First-principles data

Compound	Space group	Theory	Result
CaIrAuGa2	P4/nmm	DFT-r2SCAN	N(EF) with SOC 0.44 per eV per atom
Pd2Pt8Ga	C2/m	DFT-r2SCAN	enthalpy of formation -0.18 eV per atom